[r2SCAN+rVV10] Pca2_1 Hf0.5Zr0.5O2(001) ferroelectric capacitor with Ni(001) electrodes under short-circuit boundary conditions, 10 cation layers, ordered alloy, fcc Ni strained to match the film, abrupt interfaces, single domain, polarization referenced to cubic fluorite, layers numbered along the polarization direction (remark: not checked against measurements): out-of-plane polar cation-anion offset in cation plane 8 = 0.32 Å, out-of-plane polar cation-anion offset in cation plane 9 = 0.34 Å